DFT results

rev-vdW-DF2//r2SCAN+rVV10 run on bare Ru(0001) surface, reaction RuO4 → RuO3* + O* at a full inhibitor layer of iodoethane (bound by EtI → C2H4* + I* + ½ H2; 2.5 per nm²), less one molecule per cell,, 1.57 nm² periodic slab model (remark: not checked against measurements; its electronic state is in doubt) finished: reaction energy (from the separated reactants to the adsorbed products) = -4.82 eV
rev-vdW-DF2//r2SCAN+rVV10 run on bare Mo(110) surface, reaction HfCl4 → HfCl3* + Cl* at a full inhibitor layer of butylphosphonic acid (bound by BuPO3H2 → PC4H10O3* + ½ H2; 5.9 per nm²), 1.54 nm² periodic slab model (remark: not checked against measurements; a product has no bond to the surface, and might desorb; includes a rearrangement of the surface; the inhibitors move aside, over an unknown barrier) finished: reaction energy (from the separated reactants to the adsorbed products) = -0.26 eV
optB88-vdW//rev-vdW-DF2 run on *SiH3N(C(CH3)(NCH3))(CH3) → *Me-amd + *SiH3 over Cu(111), Me-amd: N,N'-dimethylacetamidinate (remark: not checked against measurements) finished: reaction energy (each species adsorbed separately) = -0.19 eV
ωB97M-V//r2SCAN+rVV10 run on AlN(0001):H, reaction In(CH3)3(g) + H* → In(CH3)2* + CH4(g) (exchange with a surface group; the molecule's C atom bonds to the surface group's H atom, and the rest of the molecule stays on the surface) at a surface Al atom, θ(H) = 3/4, in-plane cell area 1.00 nm² (remark: not checked against measurements; other bonds change too) finished: reaction energy (from the separated reactants to the separated products) = -3.09 eV
ωB97M-V//r2SCAN+rVV10 run on amorphous Si3N4 with 4.3 NH2 and 4.3 NH per nm², reaction NH2* + APTES → C9H22NO3Si* + NH3 (APTES = (3-aminopropyl)triethoxysilane), 1.16 nm² cell (remark: not checked against measurements; its edge-sharing tetrahedra may be unusually reactive; one patch of a glass that a learned potential made; the slab has a lower form) finished: reaction energy (from the separated reactants to the adsorbed products) = -1.41 eV, reaction energy (from the separated reactants to the separated products) = -0.93 eV, desorption energy of the gaseous product = 0.48 eV
rev-vdW-DF2 run on F atom transfer from adsorbed SiF2N(CH3)2 to the Si-terminated (112) surface of tetragonal MoSi2, leaving SiFN(CH3)2* (remark: not checked against measurements; the surface itself rearranges) finished: reaction energy (each species adsorbed separately) = 0.22 eV
HSE06-D3(BJ)//r2SCAN+rVV10 run on amorphous SiO2 with 4.1 OH per 100 Å² of surface, reaction O-H* + Ru(tmm)(CO)3 → O-Ru(CO)3(tmm·H)* (Ru(tmm)(CO)3 = tricarbonyl(trimethylenemethane)ruthenium) at a full inhibitor layer of pivalic acid (bound by tBuCOOH + OH* → C5H9O2* + H2O; 2.8 per nm²), less one molecule per cell,, 1.45 nm² periodic slab model (remark: not checked against measurements; one patch of a glass that a learned potential made; the slab has a lower form) finished: reaction energy (from the separated reactants to the adsorbed products) = -0.43 eV
rev-vdW-DF2//r2SCAN+rVV10 run on Si0.5Ge0.5(100)-(2×1), with one F on each dimer atom, etch step (*Si)2GeF2 → the surface without it + GeF2(g) (GeF2 leaving; once the site has reacted with 1 F2), four-coordinate germanium site, initial bond distances 1.72 and 1.77 Å to fluorine, 2.39 and 2.40 Å to silicon, 1.22 nm² cell (remark: not checked against measurements; one random arrangement of the alloy) finished: reaction energy (to the adsorbed products, before desorption) = 1.01 eV
rev-vdW-DF2 run on surface reaction SiBrCl2(a) → SiBrCl(a) + Cl(a) on the Si termination of TiSi(210) (unit cell axes b < c < a) (remark: not checked against measurements) finished: reaction energy (each species adsorbed separately) = -0.15 eV
optB88-vdW//rev-vdW-DF2 run on CH3CHO* → CH3CO* + H* on Ni/Si-terminated NiSi(111) (remark: not checked against measurements) finished: reaction energy (each species adsorbed separately) = -0.11 eV
rev-vdW-DF2 run on the reaction Rh(hfac)* + O* → Rh(CF3C(O)CC(CF3)O)* + OH* on Rh(111), hfac: hexafluoroacetylacetonate (remark: this method puts whole depositions too far uphill) finished: reaction energy (each species adsorbed separately) = 0.21 eV
RPBE//r2SCAN+rVV10 run on Si(100)-(2×1), with one F on each dimer atom, etch step (*Ge)2SiF2 + F2(g) → (*Ge)SiF3 + *GeF (F2 breaking the Si-Ge back bond; once the site has reacted with 1 F2; Ge in place of three of the site's Si neighbours), 1.18 nm² cell (remark: not checked against measurements) finished: reaction energy (from the separated reactants to the product, at the best site found) = -6.15 eV
optB88-vdW//rev-vdW-DF2 run on CH3NCH(ads) → CH3N(ads) + CH(ads) on mixed-terminated (Al/Co) CoAl(110) (remark: not checked against measurements) finished: reaction energy (each species adsorbed separately) = -0.18 eV
HSE06-D3(BJ)//r2SCAN+rVV10 run on amorphous HfO2 with 6.7 OH per 100 Å² of surface, reaction O-H* + Hf(NMe2)4 → O-Hf(NMe2)3* + HNMe2 (Hf(NMe2)4 = tetrakis(dimethylamido)hafnium) at a full inhibitor layer of aniline (bound by aniline + OH* → C6H6N* + H2O; 4.2 per nm²), 1.19 nm² periodic slab model (remark: not checked against measurements; a surface atom is drawn up, over an unknown barrier; one patch of a glass that a learned potential made) finished: reaction energy (from the separated reactants to the adsorbed products) = 0.19 eV, reaction energy (from the separated reactants to the separated products) = 0.53 eV
r2SCAN+rVV10//rev-vdW-DF2 run on surface reaction SiH2I* → SiHI* + H* on the Si-terminated PtSi(011) surface (axes b < a < c) (remark: not checked against measurements) finished: reaction energy (each species adsorbed separately) = -0.33 eV
rev-vdW-DF2//r2SCAN+rVV10 run on bare W(110), reaction [C2H5O]* + HfCp2Me2 → Me* + [C2H5O]Hf(C5H5)2Me (HfCp2Me2 = bis(cyclopentadienyl)dimethylhafnium) at a full inhibitor layer of ethanol (bound by EtOH → C2H5O* + ½ H2; 6.7 per nm²), 1.48 nm² cell (remark: not checked against measurements) finished: reaction energy (from the separated reactants to the adsorbed products) = 0.00 eV
rev-vdW-DF2 run on bond scission of adsorbed CoHCl that gives CoCl* and H* on cobalt (0001) (remark: this method puts whole depositions too far uphill) finished: reaction energy (each species adsorbed separately) = -0.05 eV
optB88-vdW//r2SCAN+rVV10 run on bare C54-phase TiSi2(001), reaction Hf(NMe2)4 → C8H23HfN4* + H* (by C-H scission; Hf(NMe2)4 = tetrakis(dimethylamido)hafnium) at a full inhibitor layer of butanal (bound by butanal → C4H7O* + H*; 3.8 per nm²), 1.57 nm² periodic slab model (remark: not checked against measurements; a product has no bond to the surface, and might desorb; the inhibitors move aside, over an unknown barrier; the slab has a lower form) finished: reaction energy (from the separated reactants to the adsorbed products) = -0.28 eV
r2SCAN+rVV10 run on bare TiN(100) surface, reaction MoF6 → MoF5* + F* at a full inhibitor layer of aniline (bound by aniline → C6H6N* + ½ H2; 4.5 per nm²), 1.78 nm² periodic slab model (remark: not checked against measurements) finished: reaction energy (from the separated reactants to the adsorbed products) = -2.38 eV
rev-vdW-DF2 run on CHC + O → C2 + OH reaction with all species adsorbed on Ir(211) (remark: not checked against measurements) finished: reaction energy (each species adsorbed separately) = 0.49 eV
r2SCAN+rVV10//rev-vdW-DF2 run on reaction Ru(chd)(CO)3* → Ru(CO)3* + chd* on Ru/Si-terminated CsCl-type RuSi(110), chd: 1,3-cyclohexadiene (remark: this method puts whole depositions too far uphill) finished: reaction energy (each species adsorbed separately) = -2.16 eV
optB88-vdW//r2SCAN+rVV10 run on bare NiAl(110) surface, reaction Hf(NMe2)4 → C8H23HfN4* + H* (by C-H scission; Hf(NMe2)4 = tetrakis(dimethylamido)hafnium) at a full inhibitor layer of aniline (bound by aniline → C6H6N* + ½ H2; 4.3 per nm²), 0.92 nm² periodic slab model (remark: not checked against measurements; the inhibitors move aside, over an unknown barrier) finished: reaction energy (from the separated reactants to the adsorbed products) = 0.02 eV